Compound & Theory & Remark & ΔE$_{sub}$ of C relative to the most stable C state there [eV] & Energy difference between interstitial C and the most stable state of C there [eV] \\
\hline
C diffusion along the Σ9 (221)[1$\bar{1}$0] STGB in fcc Rh & RPBE & the same calculation in r2SCAN missed its lab check & 1.18 & 0.00 \\